Calculated properties

Q: What does r²SCAN+rVV10 give for Bi2SrBa3S in Immm?
A: The shear modulus μ is 17.8 GPa, the E is 45.1 GPa, the Poisson ratio (ν) is 0.26, the theoretical density is 5.36 g cm⁻³, the bulk modulus B is 31.8 GPa and the universal anisotropy is 1.4.

Q: What does r2SCAN give for magnesium germanium arsenide in I-42d?
A: The shear modulus μ is 29.3 GPa, the E is 75.6 GPa, the Poisson ratio (ν) is 0.29, the theoretical density is 4.15 g cm⁻³, the bulk modulus B is 59.3 GPa and the universal anisotropy is 0.84.

Q: What does r2SCAN give for NbFe4Cu in F-43m?
A: The shear modulus μ is 84.4 GPa, the E is 205 GPa, the Poisson ratio (ν) is 0.21, the theoretical density is 8.29 g cm⁻³, the bulk modulus B is 120 GPa and the universal anisotropy is 0.39.

Q: What does r2SCAN give for cyanochroite (K2Cu(SO4)2·6H2O)?
A: The shear modulus μ is 11.6 GPa, the E is 30.6 GPa, the Poisson ratio (ν) is 0.31, the theoretical density is 2.27 g cm⁻³, the bulk modulus B is 26.8 GPa and the universal anisotropy is 0.47.
As measured, K2Cu(SO4)2·6H2O (P21/c) has a density of 2.234 g/cm³ (cyanochroite, X-ray cell).

Task: estimate the r²SCAN+rVV10 result for La2CaTe4 in I-42d.
Answer: shear modulus μ 26.1 GPa, E 66.4 GPa, Poisson ratio (ν) 0.27, theoretical density 6.13 g cm⁻³, bulk modulus B 48.5 GPa and universal anisotropy 0.35

Task: estimate the r2SCAN result for CsBC3BrF9 in P213.
Answer: shear modulus μ 3.9 GPa, E 10.2 GPa, Poisson ratio (ν) 0.30, theoretical density 3.00 g cm⁻³, bulk modulus B 8.4 GPa and universal anisotropy 0.12

Task: estimate the r²SCAN+rVV10 result for SrCa3Se4 in Cmmm.
Answer: shear modulus μ 35.2 GPa, E 86.2 GPa, Poisson ratio (ν) 0.22, theoretical density 4.04 g cm⁻³, bulk modulus B 51.9 GPa and universal anisotropy 0.45

Task: estimate the r2SCAN result for Sc2AuIn in P4/mmm.
Answer: shear modulus μ 37.8 GPa, E 99.3 GPa, Poisson ratio (ν) 0.31, theoretical density 7.96 g cm⁻³, bulk modulus B 88.6 GPa and universal anisotropy 1.3

Q: What does r²SCAN+rVV10 give for MgHg2Se2S in Cmc21?
A: The shear modulus μ is 14.2 GPa, the E is 39.3 GPa, the Poisson ratio (ν) is 0.38, the theoretical density is 6.38 g cm⁻³, the bulk modulus B is 54.6 GPa and the universal anisotropy is 0.33.

Q: What does r²SCAN+rVV10 give for InAuSi2Te6 in C2/c?
A: The shear modulus μ is 10.7 GPa, the E is 27.6 GPa, the Poisson ratio (ν) is 0.29, the theoretical density is 5.83 g cm⁻³, the bulk modulus B is 19.4 GPa and the universal anisotropy is 3.6.

Q: What does r2SCAN give for Sc2YN3 in Immm?
A: The shear modulus μ is 147 GPa, the E is 352 GPa, the Poisson ratio (ν) is 0.20, the theoretical density is 4.89 g cm⁻³, the bulk modulus B is 194 GPa and the universal anisotropy is 0.02.

Q: What does r²SCAN+rVV10 give for CaSr2N in Immm?
A: The shear modulus μ is 16.7 GPa, the E is 41.0 GPa, the Poisson ratio (ν) is 0.23, the theoretical density is 2.95 g cm⁻³, the bulk modulus B is 23.3 GPa and the universal anisotropy is 2.7.

Q: What does r2SCAN give for ZnAuPt6 in P4/mmm?
A: The shear modulus μ is 56.3 GPa, the E is 156 GPa, the Poisson ratio (ν) is 0.39, the theoretical density is 19.5 g cm⁻³, the bulk modulus B is 237 GPa and the universal anisotropy is 0.54.

Q: What does r2SCAN give for ZnAuSrBa in Amm2?
A: The shear modulus μ is 10.6 GPa, the E is 28.3 GPa, the Poisson ratio (ν) is 0.34, the theoretical density is 6.21 g cm⁻³, the bulk modulus B is 28.0 GPa and the universal anisotropy is 0.28.

Task: estimate the r²SCAN+U result for ZrFe2Ba3O9 in P-3m1.
Answer: shear modulus μ 90.3 GPa, E 225 GPa, Poisson ratio (ν) 0.25, theoretical density 6.38 g cm⁻³, bulk modulus B 150 GPa and universal anisotropy 0.20

Q: What does r2SCAN give for Ag2Pd9Nb in P4/mmm?
A: The shear modulus μ is 57.4 GPa, the E is 155 GPa, the Poisson ratio (ν) is 0.35, the theoretical density is 11.4 g cm⁻³, the bulk modulus B is 171 GPa and the universal anisotropy is 1.1.

Q: What does r²SCAN+rVV10 give for BiAg2Sr2P in P3m1?
A: The shear modulus μ is 29.7 GPa, the E is 74.0 GPa, the Poisson ratio (ν) is 0.25, the theoretical density is 6.63 g cm⁻³, the bulk modulus B is 45.0 GPa and the universal anisotropy is 0.38.

Task: estimate the r2SCAN result for Ge7Si9 in Pm.
Answer: shear modulus μ 63.8 GPa, E 153 GPa, Poisson ratio (ν) 0.20, theoretical density 3.73 g cm⁻³, bulk modulus B 86.0 GPa and universal anisotropy 0.26

Q: What does r2SCAN give for CuAuS in Cmcm?
A: The shear modulus μ is 11.4 GPa, the E is 32.3 GPa, the Poisson ratio (ν) is 0.42, the theoretical density is 7.86 g cm⁻³, the bulk modulus B is 67.3 GPa and the universal anisotropy is 6.2.

Task: estimate the r2SCAN result for SrNi4Sn2 in I4/mcm.
Answer: shear modulus μ 38.2 GPa, E 103 GPa, Poisson ratio (ν) 0.35, theoretical density 7.84 g cm⁻³, bulk modulus B 110 GPa and universal anisotropy 0.96

Q: What does r2SCAN give for AlGa5Rh6 in Immm?
A: The shear modulus μ is 76.0 GPa, the E is 204 GPa, the Poisson ratio (ν) is 0.34, the theoretical density is 10.2 g cm⁻³, the bulk modulus B is 212 GPa and the universal anisotropy is 0.26.

Q: What does r2SCAN give for ZnPtCa in P-62m?
A: The shear modulus μ is 34.1 GPa, the E is 90.1 GPa, the Poisson ratio (ν) is 0.32, the theoretical density is 8.50 g cm⁻³, the bulk modulus B is 84.0 GPa and the universal anisotropy is 0.37.

Task: estimate the r²SCAN+rVV10 result for C6H5NO5S in P-1.
Answer: shear modulus μ 10.9 GPa, E 28.2 GPa, Poisson ratio (ν) 0.29, theoretical density 1.89 g cm⁻³, bulk modulus B 18.9 GPa and universal anisotropy 4.3

Task: estimate the r2SCAN result for Pd6CaAs4 in P-6m2.
Answer: shear modulus μ 29.2 GPa, E 81.7 GPa, Poisson ratio (ν) 0.40, theoretical density 8.74 g cm⁻³, bulk modulus B 131 GPa and universal anisotropy 0.05

Q: What does r2SCAN give for Zr5BBi3 in P63/mcm?
A: The shear modulus μ is 63.6 GPa, the E is 160 GPa, the Poisson ratio (ν) is 0.25, the theoretical density is 9.48 g cm⁻³, the bulk modulus B is 108 GPa and the universal anisotropy is 0.02.

Task: estimate the r²SCAN+rVV10 result for C28H16Cu2F8N2O10 in P-1.
Answer: shear modulus μ 9.6 GPa, E 25.3 GPa, Poisson ratio (ν) 0.32, theoretical density 2.08 g cm⁻³, bulk modulus B 19.4 GPa and universal anisotropy 3.9

Q: What does r²SCAN+rVV10 give for Sb in Imm2?
A: The shear modulus μ is 11.8 GPa, the E is 30.5 GPa, the Poisson ratio (ν) is 0.29, the theoretical density is 5.98 g cm⁻³, the bulk modulus B is 23.3 GPa and the universal anisotropy is 1.4.
In the lab, Sb (A7, R-3m) shows a shear modulus of 20.7 GPa. In the lab, Sb (R-3m) shows a Young's modulus of 77.9 GPa (as-cast), a Poisson's ratio of 0.251, a density of 6.62 g/cm³ (as-cast) and a bulk modulus of 38.3 GPa (298 K).

Task: estimate the r2SCAN result for ordered Ba0.5Sr2.5Au2 in C2/m.
Answer: shear modulus μ 10.4 GPa, E 27.8 GPa, Poisson ratio (ν) 0.34, theoretical density 6.60 g cm⁻³, bulk modulus B 28.0 GPa and universal anisotropy 2.7

Q: What does r2SCAN give for Y2BaSi3O10 in P21/m?
A: The shear modulus μ is 41.5 GPa, the E is 109 GPa, the Poisson ratio (ν) is 0.32, the theoretical density is 4.27 g cm⁻³, the bulk modulus B is 97.4 GPa and the universal anisotropy is 1.9.

Task: estimate the r²SCAN+rVV10 result for Bi5InHg2 in Cm.
Answer: shear modulus μ 7.6 GPa, E 21.4 GPa, Poisson ratio (ν) 0.41, theoretical density 10.8 g cm⁻³, bulk modulus B 37.4 GPa and universal anisotropy 1.2

Task: estimate the r2SCAN result for Cr6BC3 in Amm2.
Answer: shear modulus μ 159 GPa, E 382 GPa, Poisson ratio (ν) 0.20, theoretical density 6.46 g cm⁻³, bulk modulus B 213 GPa and universal anisotropy 0.12

Task: estimate the r²SCAN+rVV10 result for ScK3Sb2 in Ibam.
Answer: shear modulus μ 8.4 GPa, E 21.4 GPa, Poisson ratio (ν) 0.28, theoretical density 2.87 g cm⁻³, bulk modulus B 15.4 GPa and universal anisotropy 0.61